Simulation summary

| formula | space group | case | functional | remark | result |
|---|---|---|---|---|---|
| orthorhombic SnGe₃O₈ | Cmmm, No. 65 | - | DFT (PBEsol) | - | volume 10.1 Å³/atom |
| tetragonal Zr₂BaCaO₆ | P4mm, No. 99 | - | DFT (PBE) | - | density 5.100 g/cm³; mean distance to the nearest neighbour 2.178 Å; lattice constant a 4.167 Å; lattice constant c 8.547 Å; shortest distance from Zr to another atom 1.991 Å |
| BiSbSe₃ | - | two-dimensional crystal | r2SCAN+D4 | doubtful | electron affinity 4.97 eV |
| tetragonal NbHfO₄ | I4₁/amd, No. 141 | (100)-plane biaxial strain: -0.75% | DFT (PBE) | - | lattice constant c 10.03 Å; density 8.804 g/cm³; mean distance to the nearest neighbour 2.169 Å; shortest distance from Hf to its first shell of neighbours 2.180 Å; longest distance from Hf to its first shell of neighbours 2.182 Å; strain normal to the (100) plane 0.453 % |